Simulation summary

## Zr₄YN₄ (I4/m, #87), P dopant on a N site (PN), 1 of 16 replaced
SOGGA11 results
D(E) averaged from about 0.4 eV below to about 0.4 eV above EF: 0.357 states/eV per atom

## PbMg₂Ba₂Ge (Imma, #74)
mTASK results
D(E) averaged from about 0.4 eV below to about 0.4 eV above EF: 0.037 states/eV per atom

## W₂As₃ (C2/m, #12)
optB88-vdW results
D(E) averaged from about 0.4 eV below to about 0.4 eV above EF: 0.381 states/eV per atom

## Al₃Ni₂Pt₃ (P4mm, #99)
SOGGA11 results
D(E) averaged from about 0.4 eV below to about 0.4 eV above EF: 0.525 states/eV per atom

## Sn₄AuAg₁₁ (Pm, #6), near configuration
r2SCAN+D3(BJ) results
remark: doubtful
D(E) averaged from about 0.4 eV below to about 0.4 eV above EF: 0.275 states/eV per atom

## LaBaO (P4/nmm, #129), Sr dopant on a La site (SrLa), 1 of 8 replaced
PBEsol results
D(E) averaged from about 0.4 eV below to about 0.4 eV above EF: 1.156 states/eV per atom

## Zr2Si (I4/mcm)
optB88-vdW results
D(E) averaged from about 0.4 eV below to about 0.4 eV above EF: 0.607 states/eV per atom

## VZr₃S₈ (R-3m, #166)
rVV10 results
D(E) averaged from about 0.4 eV below to about 0.4 eV above EF: 0.344 states/eV per atom
spin polarization near EF: 79.98 %
Voigt–Reuss–Hill shear modulus: 16.52 GPa
modulus of elasticity (Hill average): 43.32 GPa
single-crystal elastic constant C11: 124.4 GPa
single-crystal elastic constant C12: 26.32 GPa

## Al₂Mo₃Ti₃ (R32, #155)
HSE12s results
D(E) averaged from about 0.4 eV below to about 0.4 eV above EF: 0.706 states/eV per atom

## Ti2TaNbC4 (Pmmm), P substituting for C (next to 2 Ta and 4 Ti), 1 in 16
HSE06 results
D(E) averaged from about 0.4 eV below to about 0.4 eV above EF: 0.240 states/eV per atom

## Cu₂Ru₃Ir (P-3m1, #164)
LDA results
D(E) averaged from about 0.4 eV below to about 0.4 eV above EF: 0.927 states/eV per atom

## Ag₅IrSc₆ (Immm, #71)
r2SCAN+SOC results
D(E) averaged from about 0.4 eV below to about 0.4 eV above EF: 0.727 states/eV per atom

## Sn₂TaS₂Se₄ (P3m1, #156), neutral antisite Se on the S sublattice (SeS) (next to 3 Sn), calculated in a cell of 36 atoms
rVV10 results
D(E) averaged from about 0.4 eV below to about 0.4 eV above EF: 0.308 states/eV per atom

## NbZr₅Hf₂N₈ (P2/m, #10), neutral antisite Nb on the Zr sublattice (NbZr) (site 2 of 2), calculated in a cell of 32 atoms
r2SCAN+D3(BJ) results
D(E) averaged from about 0.4 eV below to about 0.4 eV above EF: 0.321 states/eV per atom

## Ti₃C₂Si (P6₃/mmc, #194), La dopant on a Ti site (LaTi) (6-fold site), x_La = 16.7%
r2SCAN+rVV10 results
D(E) averaged from about 0.4 eV below to about 0.4 eV above EF: 0.255 states/eV per atom

## ordered Si₀.₅Sn₀.₅ (P2/m, #10), neutral Sn self-interstitial (Snᵢ), calculated in a cell of 24 atoms
PBEsol results
D(E) averaged from about 0.4 eV below to about 0.4 eV above EF: 0.375 states/eV per atom

## Ni2GaGeO6 (R3), In substituting for Ga, 1 in 4
HSE06 results
remark: doubtful: the cells may be in different spin or electronic states, so their differences needn't come from the stated change
D(E) averaged from about 0.4 eV below to about 0.4 eV above EF: 0.072 states/eV per atom
maximum local spin moment: 1.678 μB

## ordered GaP₀.₂₅Sb₀.₇₅ (R3m, #160), Si dopant on a Sb site (SiSb) (site 2 of 3), 1 of 12 replaced
r2SCAN results
D(E) averaged from about 0.4 eV below to about 0.4 eV above EF: 0.132 states/eV per atom

## TiZr₂HfN₄ (I-4m2, #119)
LDA results
D(E) averaged from about 0.4 eV below to about 0.4 eV above EF: 0.389 states/eV per atom

## ordered Zn₄Al₀.₅Ga₀.₅ (C2/m, #12)
HSE06 results
remark: doubtful: it relaxed to a cell whose proportions differ from the given one's by over 8%
D(E) averaged from about 0.4 eV below to about 0.4 eV above EF: 0.255 states/eV per atom
mixing energy relative to Zn₄Al and Zn₄Ga in the R-3m structure: 1.191 meV/atom

## Al₈CuPt₂Rh (P422, #89), Zn dopant on an Al site (ZnAl), 1 of 16 replaced
PBEsol results
D(E) averaged from about 0.4 eV below to about 0.4 eV above EF: 0.405 states/eV per atom

## Pt₃Ni₂Pd₄ (Fmm2, #42)
LDA results
D(E) averaged from about 0.4 eV below to about 0.4 eV above EF: 1.596 states/eV per atom
spin polarization near EF: -24.64 %
maximum local spin moment: 0.766 μB

## Cu₅Pd₄ (Immm, #71)
r2SCAN results
D(E) averaged from about 0.4 eV below to about 0.4 eV above EF: 0.541 states/eV per atom

## BaSr2Ag3O6 (C2/m)
HSE06 results
D(E) averaged from about 0.4 eV below to about 0.4 eV above EF: 0.123 states/eV per atom